DFT results

Ba1 Mn1 Ni1 P2 in I$\bar{4}$m2, sheared by +3% between the [001] and [100] axes by HSE06 hybrid DFT => density of states within about 0.2 eV of the Fermi level 0.247 states/eV per atom
WAs$_2$ (tungsten diarsenide) in C2/m, biaxial ε$_∥$ = +2.4%, (100) plane by DFT (PBEsol) => density of states within about 0.2 eV of the Fermi level 0.367 states/eV per atom, energy relative to the unstrained cell 16.03 meV/atom, mean in-plane stress, positive in tension 6.357 GPa